Computed values

Crystal & Space group & Case & Method & Remark & Result \\
\hline
HfS$_{8}$Sn$_{2}$Zr & #10 & +6.75% shear strain between [100] and [010] & PET-OMat-S+D3(BJ) (machine-learned potential) & - & energy relative to the unstrained cell 12.43 meV/atom; shear stress 2.685 GPa \\
Nb$_{3}$P$_{8}$Ta & #1 & +3.6% biaxial strain in the (001) plane & DFT (PBEsol) & - & energy relative to the unstrained cell 37.28 meV/atom; mean in-plane stress, positive in tension 9.840 GPa \\
Ca$_{2}$Ni$_{2}$O$_{5}$ & #123 & +2.4% biaxial strain in the (110) plane & HSEsol & - & energy relative to the unstrained cell 12.23 meV/atom; mean in-plane stress, positive in tension 7.474 GPa \\
InSc3N4 & R3m & +3.6% biaxial strain in the (0001) plane, other dimensions held & SevenNet-l3i5 (machine-learned potential) & - & energy relative to the unstrained cell 35.63 meV/atom; mean in-plane stress, positive in tension 9.775 GPa \\
Co$_{4}$Ni & #71 & -1% biaxial strain in the (100) plane & EAM (force field) & - & energy relative to the unstrained cell 2.429 meV/atom; mean in-plane stress, positive in tension -3.240 GPa \\
BaIn$_{3}$Mg & #119 & -0.75% uniaxial strain along [100] & SevenNet-0 (machine-learned potential) & - & energy relative to the unstrained cell 0.159 meV/atom; uniaxial stress, positive in tension -0.221 GPa \\
CoGeLa & #129 & -2.25% biaxial strain in the (001) plane & DFT (PBEsol) & doubtful & energy relative to the unstrained cell 8.827 meV/atom \\
GeRh$_{2}$SiSr$_{2}$ & #99 & -1% biaxial strain in the (001) plane & PET-OMat-S (machine-learned potential) & - & energy relative to the unstrained cell 1.920 meV/atom; mean in-plane stress, positive in tension -1.224 GPa \\
SSn$_{3}$ & #25 & +1% biaxial strain in the (001) plane & vdW-DF-cx & - & energy relative to the unstrained cell 1.908 meV/atom; mean in-plane stress, positive in tension 0.909 GPa \\
MnFeCo3Ni3 & P4mm & +1.2% biaxial strain in the (001) plane & PET-OMat-S (machine-learned potential) & - & energy relative to the unstrained cell 1.759 meV/atom; mean in-plane stress, positive in tension 2.052 GPa \\
Ta$_{2}$O$_{5}$ (tantala) & #12 & -2.4% uniaxial strain along [100] & DFT (r2SCAN) & - & energy relative to the unstrained cell 1.603 meV/atom; uniaxial stress, positive in tension -0.821 GPa \\
GePdTi & #62 & +1% uniaxial strain along [001], other dimensions held & DFT (r2SCAN) & - & energy relative to the unstrained cell 1.293 meV/atom; uniaxial stress, positive in tension 2.846 GPa \\
BIn$_{3}$N$_{2}$P$_{2}$ & #156 & -3.6% biaxial strain in the (0001) plane, other dimensions held & PET-OMAD-S (machine-learned potential) & - & energy relative to the unstrained cell 31.52 meV/atom; mean in-plane stress, positive in tension -8.982 GPa \\
Al$_{2}$AsGaInP$_{2}$Sb & #8 & -3% biaxial strain in the (010) plane & PET-OMat-S+D3(BJ) (machine-learned potential) & - & energy relative to the unstrained cell 15.13 meV/atom; mean in-plane stress, positive in tension -3.348 GPa \\
B$_{3}$V & #166 & +0.8% uniaxial strain along [1-100] & PET-MAD-S 1.6 (machine-learned potential) & - & energy relative to the unstrained cell 0.721 meV/atom; uniaxial stress, positive in tension 3.769 GPa \\
Hf3ZrNi4Ga2Sb2 & C2 & +2.4% uniaxial strain along [001], other dimensions held & DFT (r2SCAN) & - & energy relative to the unstrained cell 7.587 meV/atom; uniaxial stress, positive in tension 5.727 GPa \\
FeNi$_{5}$ & #65 & +4.5% uniaxial strain along [001] & EAM (force field) & - & energy relative to the unstrained cell 8.194 meV/atom; uniaxial stress, positive in tension 5.485 GPa \\
Co$_{2}$ILiO$_{6}$ & #146 & +1.5% biaxial strain in the (10-10) plane, other dimensions held & CHGNet 0.3.0 (machine-learned potential) & doubtful: the cells may differ in a second way, such as a distortion that only some of them made, so their differences needn't come from the stated change & energy relative to the unstrained cell -15.23 meV/atom; mean in-plane stress, positive in tension -1.370 GPa \\
BiO$_{6}$Ru$_{2}$ & #162 & +3% biaxial strain in the (0001) plane, other dimensions held & DFT (r2SCAN) & - & energy relative to the unstrained cell 26.12 meV/atom; mean in-plane stress, positive in tension 11.02 GPa \\
Ga$_{3}$InSe$_{8}$Tl$_{4}$ & #156 & +0.5% biaxial strain in the (0001) plane & optPBE-vdW & - & energy relative to the unstrained cell 0.251 meV/atom; mean in-plane stress, positive in tension 0.310 GPa \\
SSeZr & #115 & -0.5% uniaxial strain along [100] & DFT (PBEsol) & - & energy relative to the unstrained cell 0.150 meV/atom; uniaxial stress, positive in tension -0.357 GPa \\
N-niobium(V) oxide & - & -2% biaxial strain in the (001) plane & CHGNet 0.3.0 (machine-learned potential) & - & energy relative to the unstrained cell 11.82 meV/atom; mean in-plane stress, positive in tension -6.411 GPa \\
WS$_{3}$ (tungsten trisulphide) & #221 & -0.5% uniaxial strain along [111] & DFT (PBEsol) & doubtful: the k-mesh, or the interpolation on it, may be too coarse & energy relative to the unstrained cell 0.157 meV/atom; uniaxial stress, positive in tension -0.342 GPa \\
Se$_{2}$Te$_{4}$W$_{3}$ & #187 & +2% biaxial strain in the (0001) plane, other dimensions held & rev-vdW-DF2 & - & energy relative to the unstrained cell 10.06 meV/atom; mean in-plane stress, positive in tension 3.203 GPa \\